{"compound": "TiNi3Pt", "space_group": "#8", "method": "r2SCAN+rVV10", "volume [Å³/atom]": 12.2}
{"compound": "TiCo2Si", "space_group": "Fm-3m", "method": "WC", "computed band gap [eV]": 0.00}
{"compound": "Pb2Sb2O4BrCl", "space_group": "Amm2", "system": "-0.8% uniaxial strain along [001]", "method": "DFT (r2SCAN)", "longest distance from Cl to its first shell of neighbours [Å]": 3.744, "mean transverse strain [%]": 0.155}
{"compound": "NaKPdH2", "space_group": "I4mm", "method": "DFT (PBEsol)", "lowest optical phonon at the zone centre (negative if imaginary) [cm⁻¹]": 86.35}
{"compound": "KMnSe2", "space_group": "I-4m2", "method": "SCAN", "magnetic moment [μB/atom]": 1.00}
{"compound": "TiNb4", "space_group": "#166", "method": "hybrid DFT (HSE06)", "density of states within about 0.2 eV of the Fermi level [states/eV per atom]": 1.123}
{"compound": "CaSn2Sb", "space_group": "#123", "system": "-4.5% (001) biaxial strain, out-of-plane dimension fixed", "method": "hybrid DFT (HSE06)", "density of states within about 0.2 eV of the Fermi level [states/eV per atom]": 0.421, "mean in-plane stress, positive in tension [GPa]": -6.893}
{"compound": "MoNiAs", "space_group": "#189", "method": "DFT (r2SCAN)", "lattice constant a [Å]": 5.977, "lattice constant c [Å]": 3.887, "density [g/cm³]": 9.512, "mean distance to the nearest neighbour [Å]": 2.382}
{"compound": "NaLi2As", "space_group": "#160", "method": "SG4", "formation energy [eV/atom]": -0.50}
{"compound": "Mg2HgZnS4", "space_group": "#160", "method": "vdW-DF2", "formation energy [eV/atom]": -1.32}
{"compound": "Ge5SSe3Te", "space_group": "#160", "method": "hybrid DFT (HSE06)", "computed band gap [eV]": 0.51}
{"compound": "MgCd4O5", "space_group": "#87", "system": "biaxial ε∥ = -1%, (100) plane", "method": "DFT (PBEsol)", "density of states within about 0.2 eV of the Fermi level [states/eV per atom]": 0.107, "energy relative to the unstrained cell [meV/atom]": 1.667, "mean in-plane stress, positive in tension [GPa]": -2.225}
{"compound": "VW2Mo5", "space_group": "#139", "method": "LAK", "density of states within about 0.2 eV of the Fermi level [states/eV per atom]": 0.441}
{"compound": "IrNi5", "space_group": "#65", "method": "DFT (PBEsol)", "computed band gap [eV]": 0.00}
{"compound": "Zr2O", "space_group": "#136", "method": "DFT (PBEsol)", "volume [Å³/atom]": 15.6}
{"compound": "Y2AsTe", "space_group": "#166", "system": "lattice parameters set to Sc2AsTe values", "method": "DFT (PBEsol)", "remark": "without LO-TO splitting", "highest zone-center phonon [cm-1]": 268}
{"compound": "BaLa2SnO6", "space_group": "#146", "method": "hybrid DFT (HSE06)", "formation energy [eV/atom]": -2.77}
{"compound": "SiSe2", "space_group": "#122", "method": "hybrid DFT (HSE06)", "computed band gap [eV]": 3.42, "observed": "SiSe2 (phase not stated): band gap = 2.4 eV"}
{"compound": "NiB", "space_group": "Cmcm", "method": "rSCAN", "density of states within about 0.2 eV of the Fermi level [states/eV per atom]": 0.272, "mean Fermi velocity [10⁵ m/s]": 4.802}
{"compound": "MgSeO4", "space_group": "I-4", "system": "+1.5% biaxial strain in the (001) plane, other dimensions held", "method": "hybrid DFT (HSE06)", "computed band gap [eV]": 6.25}
{"compound": "SnGeTe2", "space_group": "P4/mmm", "method": "SCAN+rVV10", "remark": "doubtful: the cell and its end members may not have kept one structure", "energy of mixing from SnTe and GeTe in the Fm-3m structure [meV/atom]": 27.66}
{"compound": "IrAl", "space_group": "#123", "method": "DFT (r2SCAN)", "reflectance at 589 nm [%]": 45.68, "refractive index at 589 nm": 2.840, "extinction coefficient at 589 nm": 2.484}
{"compound": "Li2InAlSe2S2", "space_group": "C2", "method": "r2SCAN+D3(BJ)", "volume [Å³/atom]": 22.4}
{"compound": "MgY2Rh2", "space_group": "#71", "system": "under an applied pressure of 1.5 GPa", "method": "PET-OMat-S (machine-learned potential)", "lowest optical phonon at the zone centre (negative if imaginary) [cm⁻¹]": 105.5}
{"compound": "Sr2AuAg", "space_group": "P4/mmm", "method": "hybrid DFT (HSE06)", "elastic Debye temperature [K]": 163.9}
{"compound": "Zn4N2BrI", "space_group": "#166", "method": "DFT (PBEsol)", "density of states within about 0.2 eV of the Fermi level [states/eV per atom]": 0.109, "elastic constant C11 [GPa]": 175.9, "elastic constant C12 [GPa]": 77.32, "elastic constant C13 [GPa]": 50.55, "elastic constant C33 [GPa]": 126.9, "elastic constant C44 [GPa]": -0.99}
{"compound": "Al3PAsSb", "space_group": "#8", "method": "DFT (PBEsol)", "transverse speed of sound in a polycrystal [km/s]": 3.220, "elastic Debye temperature [K]": 370.2}
{"compound": "TiNbCN", "space_group": "#123", "method": "BEEF-vdW", "remark": "without LO-TO splitting", "highest zone-center phonon [cm-1]": 573}
{"compound": "Ga3In2Bi5", "space_group": "#119", "method": "DFT-LDA", "volume [Å³/atom]": 32.9}
{"compound": "Ti3Ir2PtAl3", "space_group": "#189", "method": "DFT (r2SCAN)", "density [g/cm³]": 9.671, "mean distance to the nearest neighbour [Å]": 2.606, "lattice constant a [Å]": 7.205, "lattice constant c [Å]": 3.071, "mean distance from the Pt site to its 6 nearest neighbours [Å]": 2.526}
{"compound": "Ba2SeH2", "space_group": "#139", "system": "+1% (100) biaxial strain, out-of-plane dimension fixed", "method": "PET-OMat-S+D3(BJ) (machine-learned potential)", "energy relative to the unstrained cell [meV/atom]": 1.303, "mean in-plane stress, positive in tension [GPa]": 0.857}
{"compound": "BaCrF6", "space_group": "#166", "system": "+1% (0001) biaxial strain, out-of-plane dimension fixed", "method": "DFT (PBEsol)", "density of states within about 0.2 eV of the Fermi level [states/eV per atom]": 0.920, "spin polarisation near the Fermi level [%]": 100, "largest spin moment on one atom [μB]": 1.696, "energy relative to the unstrained cell [meV/atom]": 1.154, "mean in-plane stress, positive in tension [GPa]": 1.207}